Calculated properties

crystal	system	theory	remark	log10 of an upper bound on the high-pressure rate constant in s⁻¹ (200 °C)	log10 of an upper bound on the high-pressure rate constant in s⁻¹ (300 °C)	log10 of an upper bound on the high-pressure rate constant in s⁻¹ (400 °C)
gas-phase reaction ZrCl4(NH3) → ZrCl4 + NH3	-	a collision-limit estimate on PBE0-D3(BJ)	not checked against measurements	6.9	8.6	9.8
gas-phase reaction W(vtms)(CO)5 → W(vtms)(CO)4 + CO	vtms: vinyltrimethylsilane	a collision-limit estimate on r2SCAN-D4//PBE0-D3(BJ)	not checked against measurements	1.4	4.3	6.3
gas-phase reaction ReMe(CO)5 → ReMe(CO)4 + CO	-	a collision-limit estimate on ωB97M(2)//PBE0-D3(BJ)	not checked against measurements	0.7	3.9	6.1
gas-phase reaction BiMeCl2 → BiCl2 + Me	-	a collision-limit estimate on CCSD(T)//PBE0-D3(BJ)	not checked against measurements	-5.5	-1.4	1.4
gas-phase reaction MoEt4 → MoEt3 + Et	-	a collision-limit estimate on CCSD(T)//PBE0-D3(BJ)	not checked against measurements	-7.0	-2.2	1.1
gas-phase reaction GaMe2(CH2tBu) → GaMe2 + CH2tBu	-	a collision-limit estimate on ωB97M(2)//PBE0-D3(BJ)	not checked against measurements	-14.6	-8.6	-4.4
gas-phase reaction Ge(SiCl3)Cl3 → GeCl3 + SiCl3	-	a collision-limit estimate on CCSD(T)//PBE0-D3(BJ)	not checked against measurements	-12.6	-6.9	-2.9
gas-phase reaction InMe2(StBu) → InMe2 + StBu	-	a collision-limit estimate on r2SCAN-D4//PBE0-D3(BJ)	not checked against measurements	-13.7	-7.9	-3.8
the gas-phase reaction Hf(NMe2)3(OAc) → Hf(NMe2)3 + OAc	-	a collision-limit estimate on r2SCAN-D4//PBE0-D3(BJ)	not checked against measurements; the functionals disagree widely	-38.1	-28.0	-20.9
gas-phase reaction Ta(NEt)Me3 → Ta(NEt)Me2 + Me	-	a collision-limit estimate on ωB97M(2)//PBE0-D3(BJ)	not checked against measurements	-19.9	-13.3	-8.7
gas-phase reaction Si(iPr)F3 → SiF3 + iPr	-	a collision-limit estimate on ωB97M(2)//PBE0-D3(BJ)	not checked against measurements	-24.0	-16.4	-11.0
gas-phase reaction TeI → Te + I	-	a collision-limit estimate on ωB97M(2)//PBE0-D3(BJ)	not checked against measurements; spin-orbit coupling is treated only roughly	-5.1	-1.7	0.7
gas-phase reaction Mo(C6H6)2 → Mo(C6H6) + C6H6	-	a collision-limit estimate on PBE0-D3(BJ)	not checked against measurements	-18.2	-11.7	-7.1
the gas-phase reaction GeCpCl3 → GeCpCl2 + Cl	-	a collision-limit estimate on r2SCAN-D4//PBE0-D3(BJ)	not checked against measurements	-23.2	-16.1	-11.1
gas-phase reaction GaI3 → GaI2 + I	-	a collision-limit estimate on r2SCAN-D4//PBE0-D3(BJ)	not checked against measurements	-11.2	-6.2	-2.7
gas-phase reaction GeMe3(OH) → GeMe3 + OH	-	a collision-limit estimate on PBE0-D3(BJ)	not checked against measurements	-29.8	-21.6	-15.8
gas-phase reaction AlF → Al + F	-	a collision-limit estimate on PBE0-D3(BJ)	not checked against measurements	-56.1	-43.5	-34.7
the gas-phase reaction GeCl2(NH2)2 → GeCl(NH2)2 + Cl	-	a collision-limit estimate on ωB97M-V//PBE0-D3(BJ)	not checked against measurements	-26.7	-19.0	-13.6
gas-phase reaction [ZnH2]2 → 2 ZnH2	-	a collision-limit estimate on CCSD(T)//PBE0-D3(BJ)	not checked against measurements	9.1	10.1	10.9
gas-phase reaction BMe2I → BMe2 + I	-	a collision-limit estimate on ωB97M(2)//PBE0-D3(BJ)	not checked against measurements	-23.1	-16.1	-11.3
the gas-phase reaction [AlH2(OH)]2 → 2 AlH2(OH)	-	a collision-limit estimate on CCSD(T)//PBE0-D3(BJ)	not checked against measurements	-6.7	-2.2	0.9
gas-phase reaction [Al(OMe)3]2 → 2 Al(OMe)3	-	a collision-limit estimate on ωB97M(2)//PBE0-D3(BJ)	not checked against measurements	-9.4	-4.4	-0.9
gas-phase reaction [Mg(iBu)2]2 → 2 Mg(iBu)2	-	a collision-limit estimate on r2SCAN-D4//PBE0-D3(BJ)	not checked against measurements	7.0	9.2	10.8
gas-phase reaction Sb(OH) → Sb + OH	-	a collision-limit estimate on CCSD(T)//PBE0-D3(BJ)	not checked against measurements	-16.5	-11.0	-7.1